{"compound": "AgCuFr₂S₃O", "space_group": "Cm", "method": "HISS", "remark": "doubtful: the cell and its end members may not have kept one structure", "mixing energy relative to Fr₂CuAgO₄ and Fr₂CuAgS₄ in the Amm2 structure [meV per atom]": 30.72}